## CsAg$_3$I$_4$ in C2/m
r2SCAN+rVV10 results
energy of formation: -0.7 eV per atom

## CrFeCo$_2$ in Ama2
r2SCAN results
density: 8.16 g/cm³
energy above competing phases: 243 meV/atom
cohesive energy: 4.27 eV/atom
states at Fermi level: 0.60 per eV per atom

## SrPu$_2$O$_4$ in Pnma
r2SCAN results
energy of formation: -3.3 eV per atom

## (170) TiTaB$_3$ surface in Cmcm
r2SCAN results
work function: 4.7 eV

## BaZn$_3$Se$_4$ in P3$_1$21
r2SCAN+rVV10 results
shear modulus: 26 GPa
Young's modulus: 66 GPa

## MnTiO4 in P21/c
time-dependent r2SCAN results
main peak of electron energy loss by TDDFT: 27.7 eV

## Hf3Ge in I-4
r2SCAN results
volume: 20 Å³ per atom

## wurtzite-stannite Ag$_2$HgSnSe$_4$
r2SCAN+rVV10 results
net moment: 0.0 μB per atom